First-principles data

Formula & Case & Method & Remark & Result \\
\hline
monoclinic hafnium dioxide & carbon at the oxygen position ($\mathrm{C_{O}}$), at the O site with 3 Hf neighbors (average distance 2.08 Å), spin moment 0 μB in the +2 charge state and 1 μB in the +1 charge state, with the +2 charge state in a metastable structure & DD-r2SCAN & one charge is never the lowest (negative U); the spin is unsure; a lower electronic state was found & mass-weighted displacement ΔQ between charge states +2 and +1 2.61 amu^½ Å; max. atomic displacement, +2/+1 0.18 Å \\
silicon & nickel at a substitutional site ($\mathrm{Ni_{Si}}$), overall spin moment 1 μB when the defect charge is -1, 2 μB when it is -2 & HISS & the spin is unsure & mass-weighted displacement ΔQ between charge states -1 and -2 1.73 amu^½ Å; max. atomic displacement, -1/-2 0.10 Å \\